Within HSE06 hybrid DFT, the H-decorated N_O defect in the near-interface region of a-Al2O3 on bixbyite In2O3(001) (depth into In2O3 (bixbyite) from interface 1: 7.2 Å) (remark: one site in one model; a metastable level; the passivant doesn't stay bonded at the defect; an unsure charge correction; this method missed its lab check) is found to have a +4/+3 transition level above the VBM of bixbyite In2O3 of 1.33 eV.